tetragonal CoNiSi4 [P4/mmm], Zn_{Co}, 1 in 4 by TPSS → electronic density of states near the Fermi level (within about 0.4 eV) 0.257 states/eV per atom
orthorhombic FeNiB2 (010) surface [Amm2], 8.7 Å film by DFT-PBE → net magnetization 0.3 μ_B/atom